27R-SiC, uniaxial strain ∥ [11-20]: -1.6%
functional: DFT-PBEsol
electron effective mass: 0.39 m0
experimental value: unstrained SiC (phase not stated): electron mass 0.6 m_e (mean value)

SnSrTi2O6 (space group Amm2)
functional: DFT-PBEsol
remark: doubtful
electron effective mass: 1.31 m0

ScAlO3 (space group Cc)
functional: WC
electron effective mass: 0.62 m0

Mg3Al2N4 (space group C2/c), +1.2% uniaxial strain along [100]
functional: DFT-PBE
electron effective mass: 0.26 m0

RbH8InN4 (space group P4/n)
functional: PW91
electron effective mass: 0.42 m0

ScAlSi2O7 (space group C2)
functional: DFT-PBE
electron effective mass: 1.77 m0

LaBiAl2O6 (space group P-3m1), fixed LaYAl2O6 cell
functional: DFT-PBEsol
electron effective mass: 0.46 m0

CsBrF (space group I4/mmm), (001) plane strained biaxially by -0.75%
functional: DFT-PBE
electron effective mass: 1.46 m0

cotunnite-type SrH2 (space group Pnma)
functional: PBEsol+D3(BJ)
electron effective mass: 0.60 m0

MgZnSe2 (space group R3m)
functional: PW91
electron effective mass: 0.13 m0

Cu2TaNbO6 (space group R3), at 6 GPa
functional: DFT-PBE
electron effective mass: 0.57 m0

LiVO3 (space group R-3)
functional: DFT-PBEsol
remark: doubtful
electron effective mass: 2.24 m0